DFT results

We ran r²SCAN+D3(BJ) on an isolated sheet of BiSbSeTe2 in R3m, #160 (1 layer) (remark: doubtful) and found that its E_vac − E_VBM is 5.2 eV.
When the (11-20) surface of ferroelectric LiNbO3 in R3c (5.1 Å film) is calculated with PBE, the E_vac − E_VBM is 6.3 eV.
We ran PBEsol on the (11-20) surface of Li2SnN2 in P-3m1 (8.1 Å film) and found that its E_vac − E_VBM is 4.3 eV.
We ran HSE06 on a (11-20)-oriented surface of HgCdSeTe in R3m, #160 (6.7 Å film) and found that its E_vac − E_VBM is 5.7 eV.
When GaSe (phase not stated) is measured, the ionisation energy is 5.4 eV. We ran r²SCAN+D3(BJ) on a sheet of β-GaSe in P63/mmc (1 layer) and found that its E_vac − E_VBM is 6.2 eV.
When a sheet of HfZrSe4 is calculated with PBEsol, the E_vac − E_VBM is 5.5 eV.
When a (110) surface slab of BiIn (about 10 Å thick, with P for the outermost Bi) is calculated with HSE06, the E_vac − E_VBM is 5.0 eV.
We ran PBE on the (11-20) surface of Al2NP in P3m1 (3.5 Å film) and found that its E_vac − E_VBM is 5.7 eV.